Calculated properties

## CaIn2Te [I4/mmm]
DFT (PBEsol) results
net moment: 0.0 μB/atom

## Br2HgLi2O [Cmc21]
r2SCAN+rVV10 results
net moment: 0.0 μB/atom

## Y4ScGe3 [P-31m]
DFT (PBE) results
net moment: 0.0 μB/atom

## AgAuRa [P63/mmc]
r2SCAN meta-GGA results
net moment: 0.0 μB/atom

## SiTe [Cmc21]
r2SCAN+rVV10 results
net moment: 0.0 μB/atom

## BiHNbTe [R3m]
DFT (PBE) results
net moment: 0.0 μB/atom

## Ni3MnO4 [Cmmm]
HSE06 hybrid DFT results
net moment: 0.0 μB/atom

## MoSn5Se2 [P-3m1]
r2SCAN+rVV10 results
net moment: 0.0 μB/atom